crystal	space group	method	remark	magnetic moment [μB/atom]
Na3Ca5Bi6	R3, no. 146	PBEsol	-	0.00
GeWO4	P213	r2SCANh	-	0.00
chalcopyrite InGaP2	I-42d, no. 122	HSE06	-	0.00
AlAsO4	P2/c, no. 13	r2SCAN	-	0.00
AlHf2TaO8	I-42m, no. 121	PBEsol	-	0.00
W3MoOs4	Pmm2, no. 25	r2SCAN	-	0.00
kyanite (Al2SiO5)	P-1	HSE06	-	0.00
Zr2Se2S	Fddd	r2SCAN	-	0.00
Sc3Sb2S	P-3m1, no. 164	r2SCAN	-	0.00
Pr4InTe3	Pm-3m, no. 221	r2SCAN+rVV10	4f moments left out	0.00
Mg5Hg3Se16	R-3, no. 148	r2SCAN+rVV10	-	0.00
LiNbWO6	P1	r2SCANh	-	0.00
Al2O	Fmmm, no. 69	HSE06+D3	-	0.00
BaAu6O4	Fm-3m, no. 225	r2SCAN	-	0.00
Cs2PbGe	Ibca, no. 73	r2SCAN	-	0.00
Ba2HfTe2Se2	Pbam, no. 55	r2SCAN+rVV10	-	0.00
ScNb3Tc2Ru2H	P4/mmm	r2SCAN	the magnetic order is undecided	0.00
ZrZn	Pm-3m	r2SCAN	-	0.00
CsZnInAs2	Cccm	HSE06+D3	-	0.00
Sc3ZnC	Pm-3m	r2SCAN	-	0.18
Sr2Sn2V4WMoO22	P1, no. 1	r2SCAN	-	0.00
Li2Cu9NiGa4S16	P-42m	r2SCAN	-	0.00
ZnSiAs2	I2_12_12_1, no. 24	r2SCAN+rVV10	-	0.00
LaRu2RhB2	Cmmm, no. 65	r2SCAN	-	0.00
VCo3	Pm-3m	r2SCAN	-	0.46
MgV4O9	P4/n, no. 85	r2SCAN+U	-	0.00
ThGe	Cmcm, no. 63	r2SCAN	-	0.00
LaBiAl2S6	Pmn2_1, no. 31	r2SCAN	-	0.00
LiBe6	R-3, no. 148	r2SCAN	-	0.00
Sc2Zr2O	Fd-3m	r2SCAN+rVV10	-	0.00
CuTaSe2	P6_3mc, no. 186	r2SCANh	-	0.00
NaY6Bi2MgTe6	P3m1, no. 156	r2SCAN+rVV10	-	0.00